At the r²SCAN level, orthorhombic Cr3C2 (at 300 K) (remark: metallic, and in good metals electrons carry most of the heat; the lattice part leaves out scattering by electrons, so may be too high) shows a lattice thermal conductivity (a) of 12 W/(m K), a lattice thermal conductivity (b) of 26 W/(m K) and a lattice thermal conductivity (c) of 11 W/(m K). Experiment gives Cr3C2 (Pnma) a thermal conductivity of 0.188 W/(cm K), or 18.8 W/(m K) and a thermal conductivity of 19 W/(m K). According to r2SCAN+U, V(PO4)F (C2/c, No. 15) (at 300 K) has a lattice thermal conductivity of 9.0 W/(m K), an isotopically pure lattice thermal conductivity of 9.0 W/(m K), a lattice thermal conductivity in 100 nm grains of 6.3 W/(m K), a lattice thermal diffusivity of 3.8 mm²/s, an isochoric heat capacity of 2.38 MJ/(m³ K) and a heat capacity weighted anharmonic linewidth percent of frequency of 1.5. According to r²SCAN, MnV2Se2S2 (C2/m, No. 12) (at 300 K) has a lattice thermal conductivity (a) of 3.0 W/(m K), a lattice thermal conductivity (b) of 5.0 W/(m K) and a lattice thermal conductivity (c) of 4.1 W/(m K). At the r²SCAN level, scheelite-type DyVO4 (at 300 K) shows a lattice thermal conductivity of 6.7 W/(m K), an isotopically pure lattice thermal conductivity of 6.7 W/(m K), a lattice thermal conductivity in 100 nm grains of 4.5 W/(m K), a lattice thermal diffusivity of 2.6 mm²/s, an isochoric heat capacity of 2.62 MJ/(m³ K) and a heat capacity weighted anharmonic linewidth percent of frequency of 1.7. At the r²SCAN level, LiSr2Fe2N3 (C2/c, No. 15) (at 600 K) shows a lattice thermal conductivity of 2.7 W/(m K), an isotopically pure lattice thermal conductivity of 2.7 W/(m K), a lattice thermal conductivity in 100 nm grains of 2.2 W/(m K), a lattice thermal diffusivity of 1.0 mm²/s, an isochoric heat capacity of 2.55 MJ/(m³ K) and a heat capacity weighted anharmonic linewidth percent of frequency of 3.9. At the r²SCAN level, Y3CuSnS7 (P63) (at 600 K) shows a lattice thermal conductivity (a) of 0.70 W/(m K), a lattice thermal conductivity (b) of 0.70 W/(m K) and a lattice thermal conductivity (c) of 0.80 W/(m K). According to r²SCAN, β-WB (Cmcm, No. 63) (at 600 K) (remark: metallic, and in good metals electrons carry most of the heat; by r2SCAN, their part is 56 W/(m K) at 300 K; the lattice part leaves out scattering by electrons, so may be too high) has a lattice thermal conductivity of 13 W/(m K), an isotopically pure lattice thermal conductivity of 14 W/(m K), a lattice thermal conductivity in 100 nm grains of 9.5 W/(m K), a lattice thermal diffusivity of 3.6 mm²/s, an isochoric heat capacity of 3.68 MJ/(m³ K) and a heat capacity weighted anharmonic linewidth percent of frequency of 2.5. According to r2SCAN+rVV10, GaCrSe3 (Cmc21, No. 36) (at 600 K) has a lattice thermal conductivity (a) of 8.6 W/(m K), a lattice thermal conductivity (b) of 0.72 W/(m K) and a lattice thermal conductivity (c) of 6.1 W/(m K).